Simulation summary

monoclinic CoNiCu$_{4}$ (No. 8), (010)-oriented surface, film thickness 7.4 Å by LDA => work function 4.53 eV
Ag2In3 (C2/m) by r²SCAN => calculated band gap 0.00 eV
hexagonal NbCoP (No. 189) by PBEsol => density of states within about 0.2 eV of the Fermi level 0.789 states/eV per atom, shear modulus (Hill average) 123.6 GPa, Young's modulus (Hill average) 318.7 GPa, elastic constant C11 405.5 GPa, elastic constant C12 174.3 GPa, elastic constant C13 183.5 GPa
monoclinic CuSnBiSe$_{3}$ (No. 11), (010)-oriented surface, film thickness 8.1 Å by BEEF-vdW (remark: doubtful: it includes the strain energy of another functional's geometry) => surface energy 0.23 J/m2
CaPd$_{4}$In$_{2}$, (100) slab, film thickness ~8 Å, plane indexed on the ordered lattice, Pb replacing the outermost In atoms by LDA => work function 4.34 eV
La5In3O (Fmmm), Zn substituting for In (9-fold site), 1 in 12 by rev-vdW-DF2 (remark: doubtful: the average over energy may be far from the value at the Fermi level itself, and can even change the other way) => density of states within about 0.4 eV of the Fermi level 1.044 states/eV per atom
rhombohedral ordered Cd$_{0.5}$Zn$_{0.5}$Te (No. 160), aluminum atom occupying a zinc lattice site, 1 of 7 replaced by LDA (remark: doubtful: it includes the strain energy of another functional's geometry) => substitution energy 0.71 eV
tetragonal Ta$_{2}$V$_{2}$GeSi (No. 99), antimony atom occupying a germanium lattice site, 1 of 4 replaced by LAK => density of states within about 0.4 eV of the Fermi level 0.548 states/eV per atom